DFT results

We ran HSE06 on r2SCAN geometries on an O atom (bonded to 1 Ga and 3 Zn; 3.91 Å from the defect) at interstitial H (charge +1; as a hydroxyl; nearest metals Ga at 2.3 Å, Zn at 2.6 Å, Zn at 2.9 Å, Zn at 3.6 Å and Zn at 3.6 Å) in a-InGaZnO<sub>4</sub> at a low density of 5.53 g/cm³ (remark: such values missed their lab check; a learned potential made the glass; includes a lasting rearrangement of the glass) and found that its quadrupole coupling C_Q of ¹⁷O is 1.91 MHz.